DFT results

unsupported (110) slab of rutile SnO2 (space group P42/mnm) containing 6 cation layers, 2×1 cell, bare, doped with 1 Zn for Sn and 1 O vacancy per 43 Å² cell, dopants in the second cation layer by LDA on r2SCAN+rVV10 geometries (remark: not checked against measurements) → solution energy (taking up wurtzite ZnO and giving off rutile SnO2) 2.161 eV per Zn, change on doping in the vacuum-level step (face near the dopants minus far face) -0.05 eV
gas-phase conversion of SiHCl3 to SiCl3OCH2CH3 via protonolysis by CH3CH2OH with release of H2 by ωB97M-V//ωB97X-D3(BJ) → Eckart tunneling factor at the highest transition state (100 °C) 4.4, Eckart tunneling factor at the highest transition state (200 °C) 2.3, Eckart tunneling factor at the highest transition state (300 °C) 1.7, Eckart tunneling factor at the highest transition state (400 °C) 1.5
MgZn3Se4 (P-43m), Al on Mg's site, an ordered alloy by DD-RSH-CAM + a hydrogenic model with r2SCAN's band mass (remark: this method missed its lab check) → transition level above valence band (+1/0) 3.34 eV, transition level below conduction band (+1/0) 0.03 eV
rock salt GaN with Li on 8.33% of the cation sites and Si on 16.7% of the cation sites, stress-free, one quasi-random Ga36Si8Li4N48 cell by r2SCAN+rVV10 → mean Bader charge of Ga 1.75 e, mean Bader charge of Li 0.89 e, mean Bader charge of Si 3.11 e, mean Bader charge of N -1.91 e
amorphous Ga-Zn-O with Ga:Zn = 1:2, O atom (neighbours Ga at 1.84 Å (which has 4 O), Zn at 1.91 Å (4 O), Ga at 1.94 Å (5 O)), defect-free, quenched sample 4, 1 eV broadening, energy scale calibrated to ZnO's measured peak by r2SCAN with a full core hole (remark: not checked against measurements; a learned potential made the glass) → peak cross-section of the O K-edge absorption (the only peak) 1.06 Mb
beta-gallium oxide (C2/m), substitutional Be impurity at the Ga site complexed with a substitutional Cl impurity at the O site (Be_Ga–Cl_O), charge +1, spin 1/2, on the Ga site with 4 O at a mean 1.84 Å and the O site with 3 Ga at a mean 1.91 Å, about C1 symmetry, nucleus: O with 1 Be at 1.68 Å and 2 Ga at 1.94 to 2.10 Å, with the most spin by PBEsol on HSE06 geometries → isotropic ¹⁷O hyperfine coupling a -38.9 MHz, axial ¹⁷O hyperfine coupling b (A∥ = a + 2b) -75.4 MHz, quadrupole coupling eQVzz/h of ¹⁷O -4.21 MHz, net spin on the atom (in its Voronoi cell) 0.484 electrons
HfO2(001) (monoclinic phase, bare surface), etch step CF3I(g) → CF3 (on 1 O) + I (on 2 Hf), with the surface's O-Hf and Hf-O formed, and O-Hf and Hf-O parted (CF3I breaking its C-I bond), 1.06 nm² cell by RPBE//r2SCAN+rVV10 (remark: not checked against measurements; the surface is metastable, as it has a lower form) → activation barrier (from the adsorbed state) 1.90 eV, transition-state energy (relative to the separated reactants) 2.08 eV, reverse barrier 3.51 eV, overall barrier (largest rise from any state to a later one) 2.08 eV
Ge dangling bond with three Ge back-bonds in the near-interface region of Ge(001) covered by GeO2, 0.9 Å into the Ge from interface 1, total charge 0, reaction: Ge• + HF → Ge-F + H by HISS (remark: one path at one site in one model; a route with other bond changes is lower; the climb out of an intermediate well exceeds this barrier; more than one step, with one saddle converged; not checked against measurements) → reverse barrier 0.06 eV
the aqueous cleavage of the Si-Ge bond of SiF3-Ge(SiH3)3 (a cluster model of SiGe) by HF, 3 further explicit waters, etchant at 1 mol/L, associative path by ωB97M-V/SMD//B3LYP-D4 (remark: this method missed its lab check) → Gibbs energy of the reactant complex relative to the separated reactants (25 °C) 27.5 kJ/mol, Gibbs energy of the first intermediate relative to the separated reactants (adduct, 25 °C) 1.8 kJ/mol, Gibbs energy of the second transition state relative to the separated reactants (Si-Ge breaks, 25 °C) 62.5 kJ/mol, Gibbs energy of the second intermediate relative to the separated reactants (with the bond broken and a new group on the center, 25 °C) 53.5 kJ/mol, Gibbs energy of the product complex relative to the separated reactants (25 °C) -70.3 kJ/mol
reaction N2H4* → 2 NH2* on Ir(111) precovered with 1.9 hfac per nm², 1.61 nm² cell, hfac: hexafluoroacetylacetonate by rev-vdW-DF2 (remark: this method missed its lab check on clean surfaces' barriers; the barrier may be too low, as DFT didn't follow the whole path; any barrier to entering the layer is left out) → energy of the transition state relative to the gas-phase reactant -1.82 eV
aqueous cleavage of the Si-Si bond of SiH-Si at a corner of a ten-atom cage cut from silicon and capped with H, as on a (111) face (a cluster model of silicon) by water (helped by NH3), 3 further explicit waters, etchant at 1 mol/L, direct path with no adduct by r2SCAN-D4/SMD//B3LYP-D4 (remark: this method missed its lab check; the change with temperature is unreliable) → log10 of the Eyring rate per bond in s⁻¹ (80 °C, 1 mol/L of etchant) 0.4
an SnS-type monolayer of SiGeSeTe (Si and Se above, Ge and Te below), relaxed from a polar start by r2SCAN (remark: not checked against measurements; another form is lower than the polar one) → valence band maximum relative to the vacuum above -5.228 eV, conduction band minimum relative to the vacuum above -3.782 eV
amorphous In-Ga oxide (In:Ga = 1:5), O atom (bonded to 3 Ga; 2.72 Å from the defect) at interstitial H (charge -1; as H on metal; nearest metals Ga at 1.5 Å, Ga at 2.2 Å, Ga at 2.6 Å, Ga at 3.2 Å and Ga at 3.3 Å) by r2SCAN (remark: such values missed their lab check; a learned potential made the glass; usually not the lowest form at this charge) → quadrupole coupling C_Q of ¹⁷O 4.80 MHz, field-gradient asymmetry η 0.48
ordered ZnSe0.25S0.75 (P-43m), Al in an interstitial position (Al_i), an ordered alloy, in the growth that favours it most, with chemical potentials relative to the elements of -0.28 eV for Al by r2SCAN with HSE06 band edges (remark: a lower state may be missing; not checked against measurements) → formation energy with Fermi level at valence band top (charge +2) -0.14 eV, formation energy with Fermi level at valence band top (charge -1) 7.21 eV, formation energy with Fermi level at valence band top (charge -2) 10.75 eV
amorphous In-Ga-Zn oxide (In:Ga:Zn = 1:1:2), Zn atom (bonded to 4 O; 2.85 Å from the defect) at an O vacancy with one H 2.2 Å away (charge -1; as H on metal; the missing O was bonded to 2 Ga and 1 Zn; the metals nearest to the vacant site are Ga at 1.6 Å, Zn at 1.7 Å, Ga at 2.7 Å, Zn at 3.1 Å and Zn at 3.2 Å) by r2SCAN (remark: such values missed their lab check; a learned potential made the glass; metals trap two of the electrons, and in HSE06 such forms are almost never as stable as charge +1; includes a lasting rearrangement of the glass) → quadrupole coupling C_Q of ⁶⁷Zn -24.7 MHz, field-gradient asymmetry η 0.56
amorphous In-Ga-Zn oxide (In:Ga:Zn = 3:1:1), In atom (with a share of the trapped electrons; neighbours O at 2.06, 2.14 and 2.15 Å; nearest metal In at 2.80 Å; 5.17 Å from the defect) at interstitial H (charge -1; as a hydroxyl; nearest metals Zn at 2.3 Å, In at 2.4 Å, In at 2.5 Å, In at 3.0 Å and In at 3.2 Å) by r2SCAN (remark: such values missed their lab check, which had only other elements; a learned potential made the glass; it may ionize in a larger cell; metals trap two of the electrons, and in HSE06 such forms are almost never as stable as charge +1; the sign means little, as η is near 1) → quadrupole coupling C_Q of ¹¹⁵In -285 MHz, field-gradient asymmetry η 0.99